Computed values

Compound; Symmetry; System; Functional; Result
orthorhombic Pb2ZrTiO6; Pmm2, no. 25; +0.5% biaxial strain in the (001) plane; MACE-MPA-0 (machine-learned potential); "strain energy 0.155 meV/atom; mean in-plane stress (negative in compression) 0.330 GPa"
trigonal Se; P3221; -0.8% biaxial strain in the (10-10) plane; vdW-DF-cx; "strain energy 0.706 meV/atom; mean in-plane stress (negative in compression) -0.545 GPa"
orthorhombic PtPdSi2; Pmn2_1, no. 31; -3% uniaxial strain along [100], other dimensions held; PET-MAD-S 1.6 (machine-learned potential); "strain energy 9.151 meV/atom; uniaxial stress (tension positive) -6.697 GPa"
trigonal InAl2N3; P3m1, no. 156; +3% uniaxial strain along [11-20], other dimensions held; DFT (PBE); "strain energy 9.692 meV/atom; uniaxial stress (tension positive) 8.189 GPa"